First-principles data

Calculations on the V_N defect in wurtzite AlN (charge +2, spin 1/2, about C3v symmetry, nucleus: Al with 3 N at 1.82 Å, 3.66 Å from the atom with the most spin) with HSE06 (remark: the isotropic part lacks core polarization) yield a ²⁷Al principal hyperfine constant A_ii (smallest in magnitude) of -2.97 MHz, an intermediate-magnitude principal component of A(²⁷Al) of -10.8 MHz and a ²⁷Al principal hyperfine constant A_ii (largest in magnitude) of -10.8 MHz.

With HSE06, we obtain for Zn on Al's site in α-Al2O3 (space group R-3c) (charge +1, spin 1, about C3 symmetry, nucleus: Al with 6 O at 1.84 to 1.99 Å, 1.99 Å from the atom with the most spin) (remark: the isotropic part lacks core polarization) a ²⁷Al principal hyperfine constant A_ii (smallest in magnitude) of -7.62 MHz, an intermediate-magnitude principal component of A(²⁷Al) of -8.16 MHz and a ²⁷Al principal hyperfine constant A_ii (largest in magnitude) of -8.16 MHz.